Calculated properties

[HSE06] alpha-quartz silica, vacancy–vacancy defect pair (VO–VO), charge -1, spin 1/2, about C2 symmetry, nucleus: O with 2 Si at 1.59 to 1.66 Å, 3.27 Å from the atom with the most spin, mean of 2 alike: oxygen-17 hyperfine interaction tensor eigenvalue closest to zero = -14.5 MHz, ¹⁷O A-tensor eigenvalue of intermediate magnitude = -15.0 MHz, ¹⁷O HFC principal value A_ii (greatest in magnitude) = -18.1 MHz, core-polarisation term of the isotropic ¹⁷O HFCC = 0.09 MHz
[HSE06] monoclinic hafnium oxide, nitrogen at the oxygen position (NO), charge +2, spin 1/2, on the O site with 3 Hf at a mean 2.08 Å, about C1 symmetry, nucleus: O with 3 Hf at 2.06 to 2.15 Å, 2.6 Å from the atom with the most spin: oxygen-17 hyperfine interaction tensor eigenvalue closest to zero = -0.33 MHz, ¹⁷O A-tensor eigenvalue of intermediate magnitude = -0.74 MHz, ¹⁷O HFC principal value A_ii (greatest in magnitude) = -16.9 MHz, core-polarisation term of the isotropic ¹⁷O HFCC = 4.40 MHz